compound	system	functional	density of states within about 0.4 eV of the Fermi energy [states/eV per atom]
fcc hafnium	neutral C at an interstitial site (C_i), 27-atom cell	r²SCAN	1.233